freestanding (001)-oriented nonpolar Pbcn HfO2 thin film with a thickness of 6 cation layers, indexed on a 4.9 × 5.7 × 5.2 Å cell, with 2 H2O taken up on each face per 28 Å² cell by r2SCAN+rVV10 (remark: not checked against measurements) → total energy referenced to the bulk monoclinic (P21/c) crystal and isolated H2O molecules at T = 0 K 58.6 meV per cation, bulk energy of the parent phase with respect to monoclinic P21/c bulk 120.4 meV per cation
a free-standing (110) film of 8 cation layers cut from monoclinic (P21/c) ZrO2, with 5 H2O taken up on each face per 39 Å² cell by one-shot HSE06 on r2SCAN+rVV10 orbitals and geometries (remark: not checked against measurements) → total energy referenced to the bulk monoclinic (P21/c) crystal and isolated H2O molecules at T = 0 K -190.6 meV per cation